{"compound": "non-crystalline InGaZnO4", "system": "O atom (neighbours Ga at 1.86 Å (which has 4 O), Zn at 1.91 Å (4 O), Zn at 2.10 Å (5 O), Ga at 2.29 Å (5 O); 2.37 Å from the defect) at an O vacancy (charge +2; the missing O was bonded to 2 In, 1 Ga and 1 Zn; nearest metals Ga at 2.2 Å, Zn at 2.4 Å, In at 2.4 Å, In at 3.0 Å and Zn at 3.4 Å), 1 eV broadening, energy scale calibrated to ZnO's measured peak", "method": "LAK with a full core hole on r²SCAN geometries", "remark": "such values missed their lab check; a learned potential made the glass", "onset of the O K-edge absorption (where the cross-section reaches 0.25 Mb) [eV]": 531.74, "centroid of the O K-edge absorption (over 528 to 548 eV) [eV]": 538.75, "peak energy of the O K-edge absorption (1st of 3 peaks) [eV]": 534.7, "peak energy of the O K-edge absorption (2nd of 3 peaks) [eV]": 539.6, "peak energy of the O K-edge absorption (3rd of 3 peaks) [eV]": 541.7}